Within DFT-r2SCAN, InMg5 (P-62m) (+2.4% equibiaxial strain in (0001), other strain components zero) (remark: doubtful) is found to have a density of states N(E) averaged over approximately E_F ± 0.2 eV of 0.411 states/eV per atom.
Within DFT-PBEsol, CsCl-type AlCo (9 GPa) is found to have a density of states N(E) averaged over approximately E_F ± 0.2 eV of 0.373 states/eV per atom and a mean Fermi speed of 3.085 10⁵ m/s.
Within PW91, Ba3N (P63/mcm) (under uniaxial strain of +1% in the [0001] direction, other dimensions fixed) is found to have a density of states N(E) averaged over approximately E_F ± 0.2 eV of 0.782 states/eV per atom.
Within DFT-PBE, In2Zn3 (R-3m) is found to have a density of states N(E) averaged over approximately E_F ± 0.2 eV of 0.312 states/eV per atom, a direction-averaged Drude plasma frequency of 7.642 eV, a free-carrier plasma energy in the ab plane of 7.892 eV, a c-axis Drude plasma frequency of 7.116 eV, a mean ρ_0 × λ over crystal directions of 10.63 10⁻¹⁶ Ω m² and a basal-plane resistivity scaling figure of merit (ρ_0λ) of 10.34 10⁻¹⁶ Ω m².
Pd2GeSi (Pmn21) (-3% biaxial strain in the (010) plane, other dimensions held) was studied in DFT-PBE, where its density of states N(E) averaged over approximately E_F ± 0.2 eV equals 0.223 states/eV per atom.
Within WC, MgCu2-type Al2Lu (remark: doubtful) is found to have a density of states N(E) averaged over approximately E_F ± 0.2 eV of 0.626 states/eV per atom.
Within revPBE, AlInFe2Sc4 (Pmmm) is found to have a density of states N(E) averaged over approximately E_F ± 0.2 eV of 0.367 states/eV per atom.
Within DFT (LDA), ZrSi3C2Ge2 (P3m1) (10 GPa) is found to have a density of states N(E) averaged over approximately E_F ± 0.2 eV of 0.310 states/eV per atom.
WMo5 (C2/m) was studied in DFT-r2SCAN, where its density of states N(E) averaged over approximately E_F ± 0.2 eV equals 0.523 states/eV per atom.
Ni2Pt (Immm) was studied in rSCAN, where its density of states N(E) averaged over approximately E_F ± 0.2 eV equals 1.258 states/eV per atom, its mean Fermi speed equals 3.019 10⁵ m/s, its spin polarization near the Fermi level equals -76.94 % and its highest spin magnetic moment among all atomic sites equals 0.861 Bohr magnetons.
Within DFT-PBEsol, SiSn (Cm) (+1% biaxial strain in the (010) plane) is found to have a density of states N(E) averaged over approximately E_F ± 0.2 eV of 0.068 states/eV per atom, an E(ε) − E(0) of 1.893 meV/atom and a ⟨σ_∥⟩ (tension positive) of 1.210 GPa.
Within AM05, TiZrHfN3 (Imm2) is found to have a density of states N(E) averaged over approximately E_F ± 0.2 eV of 0.375 states/eV per atom.
Within DFT-PBEsol, FeSe (P63/mmc) is found to have a density of states N(E) averaged over approximately E_F ± 0.2 eV of 1.049 states/eV per atom, a mean Fermi speed of 2.705 10⁵ m/s, a spin polarization near the Fermi level of -36.80 % and a highest spin magnetic moment among all atomic sites of 1.750 Bohr magnetons.
Within DFT-PBE, Al4Te (P42/nmc) is found to have a density of states N(E) averaged over approximately E_F ± 0.2 eV of 0.453 states/eV per atom.
ZrNb4N5 (R-3m) (using the Hf4ZrN5 cell parameters) was studied in DFT-PBEsol, where its density of states N(E) averaged over approximately E_F ± 0.2 eV equals 0.468 states/eV per atom.
Within r²SCAN+rVV10, BiGaNi2 (Pmc21) is found to have a density of states N(E) averaged over approximately E_F ± 0.2 eV of 0.316 states/eV per atom.